Computed values

Pb3Sn2S5 (C2/m), (010) surface, 11.7 Å film by SCAN => theoretical smallest direct gap 1.484 eV